Calculated properties

formula; system; theory; remark; result
SiOCH, modeled as methylated amorphous SiO2 with 2.8 Si-CH3 and 1.4 OH per nm²; "reaction O-H* + Ru(acac)2(CO)2 → O-Ru(acac)(CO)2* + Hacac (Ru(acac)2(CO)2 = bis(acetylacetonato)dicarbonylruthenium) at a full inhibitor layer of acetic acid (bound by AcOH + OH* → C2H3O2* + H2O; 0.7 per nm²), A = 1.45 nm², P = 10 Pa"; transition-state theory on ωB97M-V//r2SCAN+rVV10; "not checked against measurements; crowded by its periodic images; from a constrained structure, not a true saddle; one patch of a glass that a learned potential made; the slab may have a lower form; the top may be a constrained point on the way into the layer; with estimated vibrations"; "log10 of the site-normalised net rate (s⁻¹) at 150 °C, parallel reactions not considered -14.4; log10 of the site-normalised net rate (s⁻¹) at 250 °C, parallel reactions not considered -12.1; log10 of the site-normalised net rate (s⁻¹) at 350 °C, parallel reactions not considered -10.7"
amorphous HfO2 film surface with an areal OH density of 6.7/nm²; "reaction O-H* + InMe3 → O-InMe2* + CH4 (InMe3 = trimethylindium) at a full inhibitor layer of butanethiol (bound by BuSH + OH* → C4H9S* + H2O; 3.3 per nm²), less one molecule per cell,, A = 1.19 nm², P = 10 Pa"; transition-state theory on r2SCAN+rVV10; "not checked against measurements; one patch of a glass that a learned potential made; with estimated vibrations"; "log10 of the site-normalised net rate (s⁻¹) at 150 °C, parallel reactions not considered 2.4; log10 of the site-normalised net rate (s⁻¹) at 250 °C, parallel reactions not considered 1.6; log10 of the site-normalised net rate (s⁻¹) at 350 °C, parallel reactions not considered 1.1"
bare TiN(100); "reaction [C6H6N]* + InMe3 → Me* + [C6H6N]InMe2 (InMe3 = trimethylindium) at a full inhibitor layer of aniline (bound by aniline → C6H6N* + ½ H2; 4.5 per nm²), 1.78 nm² cell, gas at 10 Pa"; transition-state theory on optB88-vdW//r2SCAN+rVV10; "not checked against measurements; no saddle was found; the products lie above the transition state; with estimated vibrations"; "log10 of the site-normalised net rate (s⁻¹) at 150 °C, parallel reactions not considered -18.1; log10 of the site-normalised net rate (s⁻¹) at 250 °C, parallel reactions not considered -13.7; log10 of the site-normalised net rate (s⁻¹) at 350 °C, parallel reactions not considered -10.7"
bare Ru(0001) slab; "reaction Ru(acac)3 → Ru(acac)2* + acac* (Ru(acac)3 = tris(acetylacetonato)ruthenium) at a full inhibitor layer of aniline (bound by aniline → C6H6N* + ½ H2; 1.9 per nm²), less one molecule per cell,, A = 1.57 nm², P = 10 Pa"; transition-state theory on r2SCAN+rVV10; "not checked against measurements; the product can fall back, so it assumes a further step that takes 1 s; with estimated vibrations"; "log10 of the site-normalised net rate (s⁻¹) at 150 °C, parallel reactions not considered -7.9; log10 of the site-normalised net rate (s⁻¹) at 250 °C, parallel reactions not considered -6.0; log10 of the site-normalised net rate (s⁻¹) at 350 °C, parallel reactions not considered -4.8"
bare Cu(111) slab; "reaction [C3H7O]* + HfCp(NMe2)3 → NMe2* + [C3H7O]Hf(C5H5)(NMe2)2 (HfCp(NMe2)3 = (cyclopentadienyl)tris(dimethylamido)hafnium) at a full inhibitor layer of isopropanol (bound by iPrOH → C3H7O* + ½ H2; 3.4 per nm²), A = 1.48 nm², P = 10 Pa"; transition-state theory on rev-vdW-DF2//r2SCAN+rVV10; "not checked against measurements; an unconfirmed saddle; with estimated vibrations"; "log10 of the site-normalised net rate (s⁻¹) at 150 °C, parallel reactions not considered -18.5; log10 of the site-normalised net rate (s⁻¹) at 250 °C, parallel reactions not considered -15.5; log10 of the site-normalised net rate (s⁻¹) at 350 °C, parallel reactions not considered -13.4"
bare W(110); "reaction [C4H9S]* + TaCl5 → Cl* + [C4H9S]TaCl4 at a full inhibitor layer of butanethiol (bound by BuSH → C4H9S* + ½ H2; 6.1 per nm²), 1.48 nm² cell, gas at 10 Pa"; transition-state theory on optB88-vdW//r2SCAN+rVV10; "not checked against measurements; from a constrained structure, not a true saddle; the final products' energy is unknown; with estimated vibrations"; "log10 of the site-normalised net rate (s⁻¹) at 250 °C, parallel reactions not considered -32.4; log10 of the site-normalised net rate (s⁻¹) at 400 °C, parallel reactions not considered -25.4; log10 of the site-normalised net rate (s⁻¹) at 550 °C, parallel reactions not considered -20.9"